{"formula": "InGaZnO4 (amorphous, quench rate = 3 K/ps)", "case": "O atom (neighbours In at 2.07 Å (which has 5 O), In at 2.11 Å (5 O), In at 2.15 Å (6 O); 2.51 Å from the defect) at an O vacancy holding one H (charge -1; as H on metal; the missing O was bonded to 1 In, 1 Ga and 2 Zn; nearest metals Ga at 1.7 Å, Zn at 1.9 Å, In at 2.4 Å, Zn at 2.5 Å and Ga at 3.5 Å)", "xc": "DFT-r2SCAN", "remark": "not checked against measurements; a learned potential made the glass; it may ionize in a larger cell; metals trap two of the electrons, and in HSE06 such forms are almost never as stable as charge +1; without the cell's charged background, about 0.2 eV higher per unit of positive charge; with the core hole its sign may differ", "ΔE_B(O 1s, initial state) with respect to the pristine-film O average [eV]": -0.17, "initial-state oxygen 1s core-electron binding energy minus that of the same atom without the defect [eV]": -0.95}